DFT results

When interstitial F in monoclinic As2Se3 [P21/c] is calculated with DD-RSH-CAM (remark: the guest may have taken a host atom's site), the d_NN(F–As) at q = +3 is 1.74 Å.